Computed values

HSE12 run on PdGa4Al [I4/mcm], neutral gallium-on-aluminum antisite, cell size N_atoms = 24 (remark: doubtful) finished: density of states N(E) averaged over approximately E_F ± 0.4 eV = 0.202 states/eV per atom
DFT (PBEsol) run on Ta4W5(101) surface [I4/mmm], t_film = 9.1 Å finished: surface energy = 3.62 J m-2
PET-MAD-S 1.6 (machine-learned potential) run on Y2AuCuSi2 [P-6m2] finished: enthalpy of formation = -0.82 eV atom⁻¹
DFT (LDA) run on NiTa2O6 [P42/mnm], Sn substituting for Ta, 1 in 8 (remark: doubtful: the moment doesn't fit the electron count, so bands are partly filled on this k-mesh) finished: total magnetization of the cell = 7.307 Bohr magnetons, largest on-site spin moment = 1.566 Bohr magnetons
DFT (PBEsol) run on VW2 [I4/mmm] finished: density of states N(E) averaged over approximately E_F ± 0.2 eV = 0.442 states/eV per atom, average Fermi velocity = 7.030 10⁵ m/s
hybrid DFT (HSE06) run on MgHf2S4 [C2/m] finished: calculated band gap E_g = 0.00 eV
DFT (PBEsol) run on TaCo8 [I4/mmm] finished: v_t (polycrystal) = 3.213 km/s, Θ_D (elastic) = 480.1 K
hybrid DFT (HSE06) run on Zn3CuSn3SiP8 [C2] finished: calculated band gap E_g = 0.00 eV
vdW-DF3-opt2 run on Sc2NiAl4Si2(001) surface [I4/mmm], t_film = 9.3 Å (remark: doubtful: it includes the strain energy of another functional's geometry) finished: surface energy = 1.40 J m-2
DFT (PBEsol) run on Mg5LaY2 [I4/mmm] finished: cell volume per atom = 26.3 Å³ per atom
DFT (PBEsol) run on VNiGa2(110) surface [P4/mmm], t_film = 3.8 Å finished: density of states N(E) averaged over approximately E_F ± 0.2 eV = 0.792 states/eV per atom
DFT (r2SCAN) run on Co3Al(11-20) surface [P-6m2], t_film = 5.1 Å finished: calculated band gap E_g = 0.00 eV
DFT (PBEsol) run on Fe3Al2B2 [Cmmm], (100) surface, 7.2 Å film finished: work function = 4.55 eV
r2SCAN+rVV10 run on Sc3Ge4 [Cmcm] finished: density of states N(E) averaged over approximately E_F ± 0.4 eV = 0.330 states/eV per atom
BLYP run on La2SiO5 [P21/c], lanthanum-site scandium (8-fold site), 1 out of 8 (remark: doubtful: it includes the strain energy of another functional's geometry) finished: energy of substitution = 1.44 eV
HSE03 run on Co3Ga2(110) surface [P4/mmm], t_film = 4.0 Å (remark: doubtful: the cells may be in different spin or electronic states, so their differences needn't come from the stated change) finished: net magnetization = 1.05 Bohr magnetons per atom